DFT results

- hafnium vanadium silicide (HfVSi) in P4/nmm, r2SCAN structure: LAK + Boltzmann transport with a constant mean free path (remark: the same calculation in r2SCAN missed its lab check; so anisotropic that a polycrystal's value can lie far from the mean) apparent carrier density from the size of the mean Hall coefficient at 295 K 4.49 ×10²² cm⁻³, Hall mobility at 295 K per nm of mean free path 0.848 cm²/(V s)
- intermetallic LuPtGa in Pnma, r2SCAN structure, axes b < a < c: LAK + Boltzmann transport with a constant mean free path (remark: the same calculation in r2SCAN missed its lab check; so anisotropic that a polycrystal's value can lie far from the mean) apparent carrier density from the size of the mean Hall coefficient at 295 K 9.10 ×10²² cm⁻³, Hall mobility at 295 K per nm of mean free path 0.476 cm²/(V s)
- yttrium iridium silicide (YIrSi3) in I4mm, r2SCAN structure: LAK + Boltzmann transport with a constant mean free path (remark: the same calculation in r2SCAN missed its lab check) apparent carrier density from the size of the mean Hall coefficient at 295 K 5.53 ×10²² cm⁻³, Hall mobility at 295 K per nm of mean free path 0.560 cm²/(V s)
- Au2PbP2 in Cmcm, r2SCAN structure, axes a < c < b: r2SCAN + Boltzmann transport with a constant mean free path (remark: this method missed its lab check; the bands' parts of the mean Hall coefficient nearly cancel, so unequal scattering could change even its sign) apparent carrier density from the size of the mean Hall coefficient at 295 K 5.70 ×10²² cm⁻³, Hall mobility at 295 K per nm of mean free path 0.692 cm²/(V s)
- Heusler GaVNi2, r2SCAN structure: r2SCAN + spin-orbit coupling + Boltzmann transport with a constant mean free path (remark: the same calculation in r2SCAN missed its lab check; the lattice has imaginary phonons at 295 K in one or more functionals) apparent carrier density from the size of the mean Hall coefficient at 295 K 2.41 ×10²² cm⁻³, Hall mobility at 295 K per nm of mean free path 2.31 cm²/(V s)
- LaIr4B4 in P42/n, r2SCAN structure: HSE06 + Boltzmann transport with a constant mean free path (remark: the same calculation in r2SCAN missed its lab check; so anisotropic that a polycrystal's value can lie far from the mean) apparent carrier density from the size of the mean Hall coefficient at 295 K 0.805 ×10²² cm⁻³, Hall mobility at 295 K per nm of mean free path 2.39 cm²/(V s)
- intermetallic ZrNi4Zn in F-43m, r2SCAN structure: r2SCAN + spin-orbit coupling + Boltzmann transport with a constant mean free path (remark: the same calculation in r2SCAN missed its lab check) apparent carrier density from the size of the mean Hall coefficient at 295 K 2.16 ×10²² cm⁻³, Hall mobility at 295 K per nm of mean free path 1.71 cm²/(V s)
- intermetallic Li2AuTl in F-43m, r2SCAN structure: r2SCAN + spin-orbit coupling + Boltzmann transport with a constant mean free path (remark: the same calculation in r2SCAN missed its lab check; the lattice has imaginary phonons at 295 K in one or more functionals) apparent carrier density from the size of the mean Hall coefficient at 295 K 9.79 ×10²² cm⁻³, Hall mobility at 295 K per nm of mean free path 0.587 cm²/(V s)
- intermetallic LaPd2Al3 in P6/mmm, r2SCAN structure: LAK + Boltzmann transport with a constant mean free path (remark: the same calculation in r2SCAN missed its lab check) apparent carrier density from the size of the mean Hall coefficient at 295 K 11.7 ×10²² cm⁻³, Hall mobility at 295 K per nm of mean free path 0.443 cm²/(V s)
- intermetallic ZrCd in P4/nmm, r2SCAN structure: r2SCAN + Boltzmann transport with a constant mean free path (remark: this method missed its lab check) apparent carrier density from the size of the mean Hall coefficient at 295 K 2.39 ×10²² cm⁻³, Hall mobility at 295 K per nm of mean free path 1.96 cm²/(V s)
- tantalum platinum telluride (TaPtTe5) in Cmcm, r2SCAN structure, axes a < b < c: LAK + Boltzmann transport with a constant mean free path (remark: the same calculation in r2SCAN missed its lab check; without dispersion, so weakly bound layers or chains may lie too far apart; so anisotropic that a polycrystal's value can lie far from the mean; numerically unsure, as it hardly conducts in one direction) apparent carrier density from the size of the mean Hall coefficient at 295 K 0.260 ×10²² cm⁻³
- aurostibite (gold diantimonide), r2SCAN structure: r2SCAN + Boltzmann transport with a constant mean free path (remark: this method missed its lab check; the bands' parts of the mean Hall coefficient nearly cancel, so unequal scattering could change even its sign) apparent carrier density from the size of the mean Hall coefficient at 295 K 5.86 ×10²² cm⁻³, Hall mobility at 295 K per nm of mean free path 0.640 cm²/(V s)
- 1T'-tantalum(IV) telluride, r2SCAN structure, axes b < c < a: HSE06 + Boltzmann transport with a constant mean free path (remark: the same calculation in r2SCAN missed its lab check; without dispersion, so weakly bound layers or chains may lie too far apart; so anisotropic that a polycrystal's value can lie far from the mean) apparent carrier density from the size of the mean Hall coefficient at 295 K 0.931 ×10²² cm⁻³, Hall mobility at 295 K per nm of mean free path 1.71 cm²/(V s)
- tungsten diphosphide in Cmc21, r2SCAN structure, axes a < c < b: LAK + Boltzmann transport with a constant mean free path (remark: the same calculation in r2SCAN missed its lab check; so anisotropic that a polycrystal's value can lie far from the mean) apparent carrier density from the size of the mean Hall coefficient at 295 K 0.950 ×10²² cm⁻³, Hall mobility at 295 K per nm of mean free path 1.54 cm²/(V s)
- molybdenum nickel phosphide (Mo2Ni6P3) in Pmmn, r2SCAN structure, axes a < c < b: LAK + Boltzmann transport with a constant mean free path (remark: the same calculation in r2SCAN missed its lab check) apparent carrier density from the size of the mean Hall coefficient at 295 K 1.04 ×10²² cm⁻³, Hall mobility at 295 K per nm of mean free path 2.70 cm²/(V s)
- Ir5Sc2SiB2 in P4/mbm, r2SCAN structure: LAK + Boltzmann transport with a constant mean free path (remark: the same calculation in r2SCAN missed its lab check; so anisotropic that a polycrystal's value can lie far from the mean) apparent carrier density from the size of the mean Hall coefficient at 295 K 1.00 ×10²² cm⁻³, Hall mobility at 295 K per nm of mean free path 2.71 cm²/(V s)
- barium ruthenium phosphide (BaRu2P2) in I4/mmm, r2SCAN structure: PBEsol + Boltzmann transport with a constant mean free path (remark: the same calculation in r2SCAN missed its lab check) apparent carrier density from the size of the mean Hall coefficient at 295 K 2.96 ×10²² cm⁻³, Hall mobility at 295 K per nm of mean free path 0.899 cm²/(V s)
- hafnium copper phosphide (Hf4CuP) in P4/mcc, r2SCAN structure: HSE06 + Boltzmann transport with a constant mean free path (remark: the same calculation in r2SCAN missed its lab check) apparent carrier density from the size of the mean Hall coefficient at 295 K 3.15 ×10²² cm⁻³, Hall mobility at 295 K per nm of mean free path 1.13 cm²/(V s)
- tantalum nickel germanide (TaNiGe) in Pnma, r2SCAN structure, axes b < a < c: r2SCAN + spin-orbit coupling + Boltzmann transport with a constant mean free path (remark: the same calculation in r2SCAN missed its lab check) apparent carrier density from the size of the mean Hall coefficient at 295 K 2.56 ×10²² cm⁻³, Hall mobility at 295 K per nm of mean free path 1.24 cm²/(V s)
- C14 CdCu2, r2SCAN structure: HSE06 + Boltzmann transport with a constant mean free path (remark: the same calculation in r2SCAN missed its lab check) apparent carrier density from the size of the mean Hall coefficient at 295 K 18.1 ×10²² cm⁻³, Hall mobility at 295 K per nm of mean free path 0.370 cm²/(V s)
- intermetallic La2Au in Pnma, r2SCAN structure, axes b < a < c: PBEsol + Boltzmann transport with a constant mean free path (remark: the same calculation in r2SCAN missed its lab check; so anisotropic that a polycrystal's value can lie far from the mean) apparent carrier density from the size of the mean Hall coefficient at 295 K 3.00 ×10²² cm⁻³, Hall mobility at 295 K per nm of mean free path 0.995 cm²/(V s)
- yttrium dodecaboride in Fm-3m, r2SCAN structure: HSE06 + Boltzmann transport with a constant mean free path (remark: the same calculation in r2SCAN missed its lab check) apparent carrier density from the size of the mean Hall coefficient at 295 K 1.32 ×10²² cm⁻³, Hall mobility at 295 K per nm of mean free path 2.54 cm²/(V s)
- lutetium platinum germanide (LuPtGe) in Pnma, r2SCAN structure, axes b < a < c: r2SCAN + Boltzmann transport with a constant mean free path (remark: this method missed its lab check; so anisotropic that a polycrystal's value can lie far from the mean) apparent carrier density from the size of the mean Hall coefficient at 295 K 2.84 ×10²² cm⁻³, Hall mobility at 295 K per nm of mean free path 1.26 cm²/(V s)
- intermetallic Nb3Au2 in I4/mmm, r2SCAN structure: LAK + Boltzmann transport with a constant mean free path (remark: the same calculation in r2SCAN missed its lab check) apparent carrier density from the size of the mean Hall coefficient at 295 K 3.96 ×10²² cm⁻³, Hall mobility at 295 K per nm of mean free path 1.27 cm²/(V s)